DFT results

Formula	Case	Functional	Remark	Isotropic hyperfine constant a of yttrium-89 [MHz]	A_dip(⁸⁹Y) (A∥ = A_iso + 2A_dip) [MHz]
cubic yttrium sesquioxide	Ge-Ge pair (Ge_{Y}–Ge_{Y}), charge -1, spin 1/2, on the Y site with 6 O at a mean 2.28 Å and the Y site with 6 O at a mean 2.28 Å, about C1 symmetry, nucleus: Y with 6 O at 2.22 to 2.32 Å, 3.83 Å from the atom with the most spin	DD-PBE0 on HSE06 geometries	this charge is never the stable one; the isotropic part lacks core polarization	-10.7	-1.15